Calculated properties

kononovite (NaMgSO4F), neutral Mg antisite on the S site, 32 atoms per supercell by r²SCAN => onset of strong absorption (10 per μm) 8.353 eV, reflectance at 589 nm 2.697 %, refractive index at 589 nm 1.384, extinction coefficient at 589 nm 0.078, refractive index at 193 nm 1.625, extinction coefficient at 193 nm 0.051
cubic Sc2Ge2O7 (Fd-3m) by r2SCAN0 => onset of strong absorption (10 per μm) 7.395 eV, reflectance at 589 nm 9.927 %, refractive index at 589 nm 1.920, extinction coefficient at 589 nm 0.000, refractive index at 193 nm 2.270, extinction coefficient at 193 nm 0.000; vs experimental value: Sc2Ge2O7 (C2/m): refractive index = 1.847
RhPSe (P213) by HSE => onset of strong absorption (10 per μm) 2.429 eV, reflectance at 589 nm 39.99 %, refractive index at 589 nm 4.441, extinction coefficient at 589 nm 0.010, refractive index at 193 nm 2.118, extinction coefficient at 193 nm 2.172
tetragonal SrGa2S4 (I422) by r2SCAN+D3(BJ) => onset of strong absorption (10 per μm) 4.081 eV, reflectance at 589 nm 16.94 %, refractive index at 589 nm 2.399, extinction coefficient at 589 nm 0.000, refractive index at 193 nm 2.913, extinction coefficient at 193 nm 1.782